r²SCAN gives tetragonal ZrGe₅N₈ (I-4, tetragonal) (remark: doubtful: the cell and its end members may not have kept one structure) an alloy formation enthalpy from the I-43d parent compounds Zr₃N₄ and Ge₃N₄ of 89.60 meV atom⁻¹.

WC predicts that tetragonal Zr₅GeN₈ (I-4, tetragonal) (remark: doubtful: it includes the strain energy of another functional's geometry) has an alloy formation enthalpy from the I-43d parent compounds Zr₃N₄ and Ge₃N₄ of 160.0 meV atom⁻¹.